[r²SCAN] Sc3P (Pnma), (120) slab: workfunction = 3.13 eV
[r²SCAN] ZnCr5S6 (P-31m), (10-10) slab: workfunction = 4.61 eV